Simulation summary

free-standing HfO2 slab (parent phase: antipolar orthorhombic Pbca, orientation: (100), cation layers: 6), indexed with a = 10.0 Å, b = 5.2 Å, c = 5.0 Å, coverage of 2 HCl per 26 Å² on each surface | r2SCAN+rVV10 (remark: not checked against measurements) | average bond distance of surface chlorine coordinated by 1 cation: 2.39 Å | average Bader charge q(Cl) at surface sites with 1 nearest-neighbour cation: -0.64 e | ⟨M–O⟩ bond length of 4-coordinated surface O atoms: 2.16 Å | average Bader charge of 4-fold coordinated surface O: -1.33 e | mean bond distance from surface OH to its 2 neighbouring cations: 2.14 Å | average q_Bader of surface OH bound to 2 cations: -0.67 e
a free-standing (110) film of 8 cation layers cut from polar orthorhombic (Pca21) ZrO2, polar axis c, with 3 HCl taken up on each face per 37 Å² cell | r2SCAN+rVV10 (remark: not checked against measurements) | average bond distance of surface chlorine coordinated by 1 cation: 2.53 Å | average Bader charge q(Cl) at surface sites with 1 nearest-neighbour cation: -0.66 e | ⟨M–Cl⟩ bond length of 2-coordinated surface Cl atoms: 2.62 Å | average Bader charge of 2-fold coordinated surface Cl: -0.69 e | ⟨M–O⟩ bond length of 3-coordinated surface O atoms: 2.09 Å | average Bader charge of 3-fold coordinated surface O: -1.30 e